Simulation summary

Formula	System	Theory	Remark	Result
Zn in place of one Si atom 0.3 Å below the Si-terminated C49-TiSi2(021) surface	axes a < c < b	rev-vdW-DF2	this method missed its lab check on pure metals; the real surface would probably be partly covered by its own adatoms	Zn-for-Si substitution energy vs. solid zinc and silicon 0.41 eV; E<sub>segr</sub> from a like site at 5.1 Å depth to this site (negative if exothermic) -0.12 eV
TiN(100) with one N at 4.3 Å depth replaced by Pt	-	rev-vdW-DF2	this method missed its lab check on pure metals	ΔE<sub>sub</sub> for Pt replacing N, bulk Pt and gas-phase NH<sub>3</sub> − 3/2 H<sub>2</sub> references 6.49 eV
Au on Ta's site in amorphous Ni50Ta50	mean over sites	PBEsol on r2SCAN geometries	not checked against measurements; a learned potential made the glass; only 2 sites gave a value	E<sub>sub</sub> (vs. bulk Au and bulk Ta) -0.10 eV
Sn_Si defect 4.5 Å beneath the Mo/Si-terminated tetragonal MoSi<sub>2</sub>(110) surface	-	RPBE on rescaled rev-vdW-DF2 geometries	the same calculation in rev-vdW-DF2 missed its lab check on pure metals	substitution energy E<sub>sub</sub> (Sn from solid α-Sn, Si to solid Si) 2.17 eV
single P-for-Si substitution 5.0 Å under the mixed Si–Ti termination of TiSi(210)	in the b < c < a setting	RPBE on rescaled rev-vdW-DF2 geometries	the same calculation in rev-vdW-DF2 missed its lab check on pure metals	substitution energy of P for Si (P referenced to gas-phase PH<sub>3</sub> minus 3/2 H<sub>2</sub>, Si to solid Si) -0.29 eV
one Sc atom filling a single Si vacancy in the top atomic layer of the Si-terminated (10-12) facet of NbSi<sub>2</sub>	-	rev-vdW-DF2	this method missed its lab check on pure metals	Sc-for-Si substitution energy vs. solid scandium and silicon 0.45 eV; E<sub>segr</sub> from a like site at 4.1 Å depth to this site (negative if exothermic) -0.76 eV
Li substituted at the Ir position in non-crystalline Ir<sub>45</sub>Ta<sub>55</sub>	arithmetic mean over sites	r2SCAN	not checked against measurements; a learned potential made the glass; only 2 sites gave a value	E<sub>sub</sub> (vs. bulk Li and bulk Ir) 1.27 eV
Si on W's site in amorphous Ru46W28N26	mean over sites	PBEsol on r2SCAN geometries	not checked against measurements; a learned potential made the glass; only 2 sites gave a value	E<sub>sub</sub> (vs. bulk Si and bulk W) 0.30 eV